Calculated properties

rhombohedral CdMoF₆ (cadmium molybdenum fluoride) [R3̄], under biaxial strain of -1.6% in the (0001) plane; LDA+SOC; highest spin magnetic moment among all atomic sites: 1.650 Bohr magnetons; largest magnitude of the atomic orbital moment μL: 0.293 Bohr magnetons
orthorhombic CuK₂C₂O₆ [Fdd2]; r2SCAN; highest spin magnetic moment among all atomic sites: 0.668 Bohr magnetons
CaMg2MnSe4 [Fmmm]; PBEsol (remark: doubtful: it relaxed to a cell whose proportions differ from the given one's by over 8%); highest spin magnetic moment among all atomic sites: 4.194 Bohr magnetons
orthorhombic HMnOF [Cmc2₁]; r2SCAN; highest spin magnetic moment among all atomic sites: 4.567 Bohr magnetons